DFT results

crystal; space group; case; theory; remark; result
cubic diamond (C); -; Cl_C center; r²SCAN with HSE06 band edges; "a charge may not be stable; the host's gap may be too narrow"; "transition level above valence band (-1/-2) 5.25 eV; transition level below conduction band (-1/-2) 0.05 eV"
amorphous InGaZnO4; -; "O atom (bonded to 2 In, 1 Ga and 1 Zn; to 1 In, 1 Ga and 1 Zn without the defect; 2.21 Å from the defect) at an O vacancy (charge +2; the missing O was bonded to 1 In, 2 Ga and 1 Zn; nearest metals Ga at 2.2 Å, Ga at 2.2 Å, In at 2.3 Å, Zn at 2.7 Å and In at 3.3 Å)"; r2SCAN; "such values missed their lab check; a learned potential made the glass"; "quadrupole coupling C_Q of ¹⁷O -2.81 MHz; field-gradient asymmetry η 0.80"
Ag; Fm-3m; free-standing 0.77 nm diameter [111] nanowire, 19 atoms per repeat, 300 K, current along the wire; PBEsol + non-self-consistent spin-orbit coupling on rescaled r²SCAN geometries; not checked against measurements; "ballistic conductance 5.59 G₀; ballistic conductance per cross-sectional area 0.961 ×10¹⁵ S/m²; ratio to the bulk's ballistic conductance per area 1.09; ratio to the bulk's conductivity (at the same constant relaxation time) 0.785"
bare Mo(110); -; "reaction Ru(EtCp)2 → C14H17Ru* + H* (by C-H scission; Ru(EtCp)2 = bis(ethylcyclopentadienyl)ruthenium) at a full inhibitor layer of pyridine (bound by pyridine → C5H4N* + ½ H2; 4.6 per nm²), less one molecule per cell,, 1.54 nm² cell, gas at 10 Pa"; transition-state theory on rev-vdW-DF2//r²SCAN+rVV10; "not checked against measurements; the inhibitors move aside, over an unknown barrier; with estimated vibrations"; "Arrhenius activation energy of the reaction from the adsorbed state (250 °C) 0.79 eV; log10 of the rate constant of the reaction from the adsorbed state in s⁻¹ (250 °C) 5.3; log10 of the reverse rate constant in s⁻¹ (250 °C) 3.9; log10 of the reaction probability per collision (250 °C) -6.3"
monoclinic HfO2; #14; Rh_Hf center, total magnetic moment 0 μB for q = -3 and 1 μB for q = -4, metastable configuration at q = -3; HSE06; one charge is never the lowest (negative U); "transition level above valence band (-3/-4) 4.77 eV; transition level below conduction band (-3/-4) 0.95 eV"
C-substituted SiGe (F-43m, 3.7% C occupancy on the Ge site, 8.7×10²⁰ cm⁻³); -; ordered alloy phase, periodic dopants in the neutral charge state, undoped r2SCAN lattice vectors, spin-orbit effects omitted; TASK on r²SCAN geometries; not checked against measurements; "shift of the valence band edge on doping (aligned at the host's cores) -0.014 eV; spectral weight kept by the valence band edge 96 %; share of the valence band edge on C 1.1 %; shift of the conduction band edge on doping (aligned at the host's cores) -0.087 eV; spectral weight kept by the conduction band edge 76 %; share of the conduction band edge on C 5.9 %"
gaseous LuH; -; name: lutetium monohydride; ωB97M-V//ωB97X-D3(BJ); not checked against measurements; "vertical ionization energy 6.81 eV; adiabatic ionization energy 6.80 eV"
gaseous TiF3I; -; -; ωB97X-D3(BJ); -; dipole moment 0.54 D
one Al atom on free-standing monolayer h-BN with a single B vacancy, at 2% biaxial tension; -; -; r²SCAN+rVV10; "not checked against measurements; the saddle is unconfirmed; leaving the opening costs more"; barrier to pass through the sheet from where it lands 0.00 eV
amorphous SiO2 with 4.1 OH per 100 Å² of surface; -; "reaction O-H* + MoO2Cl2 → O-MoO2Cl* + HCl at a full inhibitor layer of bis(dimethylamino)dimethylsilane (bound by SiMe2(NMe2)2 + H* → SiC4H12N* + C2H7N; 2.1 per nm²), less one molecule per cell,, 10 Pa gas pressure, 1.45 nm² cell"; transition-state theory on optB88-vdW//r²SCAN+rVV10; "not checked against measurements; a higher saddle may lie on the way; an unconfirmed saddle; one patch of a glass that a learned potential made; the reference layer relaxed to a lower form; the slab has a lower form; with estimated vibrations"; "log10 of the net rate per site in s⁻¹, ignoring competing reactions (250 °C) -1.4; log10 of the net rate per site in s⁻¹, ignoring competing reactions (400 °C) -1.3; log10 of the net rate per site in s⁻¹, ignoring competing reactions (550 °C) -1.2"
clean TiN(100); -; "C atom (bonded to 3 H and C; one of 2 alike) of intact adsorbed acetone, coverage = 0.86/nm2"; r²SCAN on r²SCAN+rVV10 geometries; the hole is probably overscreened in this small cell; "Bader charge of C (with the core hole, counting its charge) -1.08 e; adsorbate's gain of Bader electrons with the core hole (which overstates the charge transfer) 0.48"
ScRhSi; Pnma; r2SCAN structure, axes b < a < c; PBEsol + Boltzmann transport with a constant relaxation time; "the same calculation in r2SCAN missed its lab check on Hall coefficients for a constant mean free path; the mean Hall coefficient's sign depends on the scattering that is assumed"; "ordinary weak-field Hall coefficient at 295 K (negative if electron-like) (field along a) 1.61 ×10⁻¹⁰ m³/C; ordinary weak-field Hall coefficient at 295 K (negative if electron-like) (field along b) 0.959 ×10⁻¹⁰ m³/C; ordinary weak-field Hall coefficient at 295 K (negative if electron-like) (field along c) -3.28 ×10⁻¹⁰ m³/C; ordinary weak-field Hall coefficient at 295 K (negative if electron-like) (averaged over directions) -0.238 ×10⁻¹⁰ m³/C"